First-principles data

Task: estimate the PBEsol ΔSCF on r2SCAN+rVV10 geometries result for a C atom (in C4H8O; bonded to 3 H and C) of reacted butanal (turned into C5H11O (with CH3 from the slab, on Si)) on α-cristobalite SiO2(101) with 2.4 OSiMe3 and 2.4 OH per nm² (coverage 0.61 per nm²) (remark: not checked against measurements; one of several forms of this termination; other products may be lower).
Answer: core-level C 1s binding-energy shift (relative to C bonded to 3 H and C in gaseous butanal) -0.97 eV

Q: What does RPBE ΔSCF on r2SCAN+rVV10 geometries give for a C atom (in C4F4; bonded to 2 F and C, and to Mo of the surface) of reacted hexafluorobutadiene (split into C4F4 (on Mo) and 2 × F (on Mo)) on clean (110) surface of molybdenum (at a coverage of 0.89/nm²) (remark: not checked against measurements; other products may be lower)?
A: The chemical shift of the carbon 1s binding energy relative to C with 2 F and one C as neighbours in C$_4$F$_6$ vapour after adding the work function of the surface without adsorbate is -4.23 eV.

Q: What does HSE06 ΔSCF on r2SCAN+rVV10 geometries give for a C atom (in C4H10Ga; bonded to 3 H and C; C-C 1.54 Å) of reacted GaEt3 (split into C4H10Ga (on Al and O) and C2H5 (on Al)) on clean α-Al$_2$O$_3$(0001) surface (at a coverage of 0.73/nm²) (remark: not checked against measurements; other products may be lower)?
A: The C 1s core-level shift with respect to C bound to 3 H and one C in gas-phase triethylgallium is -0.32 eV.

Task: estimate the r2SCAN ΔSCF on r2SCAN+rVV10 geometries result for a C atom (in C8H13Pt; bonded to 3 H and Pt; one of 2 alike) of the adsorbed product of the step Pt(MeCp)Me3 → Pt(MeCp)Me2* + Me* on Ru(0001) with a quarter monolayer of atomic oxygen adsorbed at hcp hollows in a (2×2) arrangement (at a coverage of 0.99/nm²) (remark: not checked against measurements; the product may have lower forms).
Answer: C 1s XPS chemical shift vs. C bonded to 3 H and Pt in gas-phase (MeCp)PtMe3 (adsorbate-free surface work function added) -0.46 eV, initial-state part of the C 1s shift (relative to C bonded to 3 H and Pt in gaseous Pt(MeCp)Me3, after adding the adsorbate-free surface's work function) 1.65 eV and final-state (screening) part of the C 1s shift (relative to C bonded to 3 H and Pt in gaseous Pt(MeCp)Me3, after adding the adsorbate-free surface's work function) -2.11 eV

Task: estimate the RPBE ΔSCF on r2SCAN+rVV10 geometries result for a C atom (in C9H9O3Ru; bonded to O and Ru) of the adsorbed product of the step Ru(dmbd)(CO)3 → C9H9O3Ru* + H* (Ru(dmbd)(CO)3 dissociates at a C-H bond of one of the diene's methyls; dmbd = 2,3-dimethylbutadiene) on bare Pt(111) (coverage 0.94 per nm²) (remark: not checked against measurements; the program warned about the relaxation's electronic state; the product may have lower forms).
Answer: shift in carbon 1s binding energy, after adding the work function of the surface without adsorbates, from that of carbon bonded to oxygen and ruthenium in Ru(dmbd)(CO)$_3$ vapor -0.96 eV

Q: What does PBEsol ΔSCF on r2SCAN+rVV10 geometries give for a C atom (bonded to 3 H and C; one of 4 alike) of intact adsorbed Hf(NEtMe)4 on clean ($\bar{1}$11) face of ZrO$_2$ in the monoclinic phase (at a coverage of 0.75/nm²) (remark: not checked against measurements)?
A: The C 1s BE shift referenced to C attached to 3 H and one C in TEMAHf vapor is -0.30 eV.

Q: What does HSE06 ΔSCF on r2SCAN+rVV10 geometries give for a C atom (bonded to 3 H and N; one of 10 alike) of intact adsorbed Ta(NMe2)5 on amorphous InGaZnO$_4$ surface with OH at an areal density of 6.9 nm⁻² (at a coverage of 0.86/nm²) (remark: not checked against measurements; one small patch, and a learned potential made the glass; the surface is metastable, as it has a lower form; at best metastable, as a reacted form is lower)?
A: The core-level C 1s binding-energy shift (relative to C bonded to 3 H and N in gaseous Ta(NMe2)5) is -0.95 eV.

Task: estimate the r2SCAN ΔSCF on r2SCAN+rVV10 geometries result for a C atom (bonded to H and 2 C) of intact adsorbed acetylacetone (enol) on bare (001) surface of C54-TiSi$_2$ (at a coverage of 0.64/nm²) (remark: not checked against measurements; the thin slab distorts; the surface is metastable, as it has a lower form).
Answer: core-level C 1s binding-energy shift (relative to C bonded to H and 2 C in gaseous Hacac, after adding the adsorbate-free surface's work function) -2.15 eV, initial-state part of the C 1s shift (relative to C bonded to H and 2 C in gaseous Hacac, after adding the adsorbate-free surface's work function) 0.20 eV and final-state (screening) part of the C 1s shift (relative to C bonded to H and 2 C in gaseous Hacac, after adding the adsorbate-free surface's work function) -2.35 eV